Computed values

## interstitial H in amorphous In-Ga-Zn-O with an In:Ga:Zn atomic ratio of 3:1:1
HISS results
remark: a learned potential made the glass; not checked against measurements; leaves out levels buried in the valence band; some of its traps are shallow in r2SCAN, and may ionise in a larger cell
standard deviation over sites of the filled Kohn-Sham defect level (charge -1, as a hydroxyl beside two trapped electrons): 0.47 eV

## surface reaction CH₃C(CH)NCHCHNC(CH₃)CH₃_ads → CH₃C(CH)NCHCHNC(CH₂)CH₃_ads + H_ads on NiAl(110), Al/Ni termination
optB88-vdW//rev-vdW-DF2 results
remark: the same calculation in rev-vdW-DF2 missed its lab check
activation barrier relative to the adsorbed reactant: 0.90 eV

## amorphous oxide of In and Zn in the atomic ratio 1:2, In atom (bonded to 5 O at 2.11 to 2.25 Å), defect-free, quenched sample 1
LAK on r²SCAN geometries results
remark: such values missed their lab check, which had only other elements; a learned potential made the glass
¹¹⁵In quadrupolar coupling constant C_Q: 255 MHz

## SiGe (F-43m) with P replacing 0.926% of the Ge atoms (2.2×10²⁰ cm⁻³), ordered alloy, periodic array of neutral dopants, at the undoped r2SCAN lattice, no spin-orbit coupling
DFT (r2SCAN) results
remark: not checked against measurements
rms electron–defect scattering matrix element of the dopant multiplied by supercell volume Ω, for q = 0.38 Å⁻¹ at 0.00 eV from the conduction band edge: 54 eV Å³

## gas-phase reaction GaH2(NEtMe) → GaH2 + NEtMe
PBE0-D3(BJ) results
Ga-L bond length in the reactant (L = leaving ligand, bound through N): 1.811 Å
Wiberg-Mayer bond order to the leaving group (total): 1.08
relaxed force constant of the breaking bond: 374 N/m
sum of Bader atomic charges over the leaving ligand in the reactant: -0.52 e
unrelaxed electronic dissociation energy: 348 kJ mol⁻¹

## gas-phase ion-pair formation e⁻ + Rh(hfac)(C2H4) → Rh(hfac)⁻ + C2H4⁺ + e⁻, hfac: hexafluoroacetylacetonato
PBE0-D3(BJ)//ωB97X-D3(BJ) results
remark: not checked against measurements
0 K thermochemical limit for the reaction: 10.34 eV

## one Al atom on free-standing monolayer h-BN with a four-atom hole (one N and its three neighbours) whose 6 rim atoms each carry one H
HSE06+rVV10 on r²SCAN+rVV10 geometries results
remark: the same calculation in r2SCAN+rVV10 missed its lab check
E_sheet + E_free atom − E_sheet+atom at the most stable site: 0.49 eV
energy at the top of the pass-through barrier, relative to the atom far from the sheet: 0.50 eV
relative energy of the deepest site (zero: adatom on pristine sheet): -0.17 eV
transition-state energy of through-layer migration, adatom on the pristine layer as reference: 0.83 eV

## Ti2Ni2In (P42/mnm), r2SCAN structure
DFT-PBEsol results
areal ballistic conductance for transport normal to the (001) plane: 0.656 ×10¹⁵ S/m²
areal ballistic conductance for transport normal to the (100) plane: 0.350 ×10¹⁵ S/m²
areal ballistic conductance for transport normal to the (110) plane: 0.322 ×10¹⁵ S/m²
areal ballistic conductance for transport normal to the (101) plane: 0.555 ×10¹⁵ S/m²
areal ballistic conductance for transport normal to the (111) plane: 0.499 ×10¹⁵ S/m²

## bixbyite In2O3 (Ia-3), Al on In's site, charge +1, spin 1/2, on the In site with 6 O at a mean 2.19 Å, about C2 symmetry, nucleus: In with 6 O at 2.12 to 2.34 Å, 2.34 Å from the atom with the most spin, mean of 2 alike
PBEsol on HSE06 geometries results
remark: the isotropic part lacks core polarization
Fermi contact hyperfine parameter a of ¹¹⁵In: -34.6 MHz
anisotropic ¹¹⁵In hyperfine interaction constant b (A∥ = a + 2b): -1.38 MHz

## AlH(CH3CH(CH3)O) adsorbed on Al-terminated γ-TiAl(110)
rev-vdW-DF2 results
q_Bader(ads): -0.56 e
Δφ on adsorption at 1.37 nm² per adsorbate: -0.30 eV
largest harmonic frequency of the adsorbed species: 3018 1/cm

## (100) surface of Si₀.₅Ge₀.₅ in the 2×1 reconstruction with one H at each end of every dimer, etch step (*Ge)2(*SiH)Ge(OH) + H2O(g) → (*Ge)(*SiH)Ge(OH)2 + *GeH (H2O breaking the Ge-Ge back bond), 1.22 nm² cell
r²SCAN+rVV10 results
remark: not checked against measurements; one random arrangement of the alloy
energy change on adsorption of the intact reactant (negative if bound): -0.49 eV
energy change on forming the product from the separated reactants: 0.34 eV

## zinc-blende GaAs (F-43m), Pt on Ga's site, net spin 1 μB at charge 0 and 0 μB at charge -1
HISS results
remark: the spin is unsure; this method missed its lab check
transition level ε(0/-1) measured from the VBM: 0.81 eV
transition level ε(0/-1) measured down from the CBM: 0.91 eV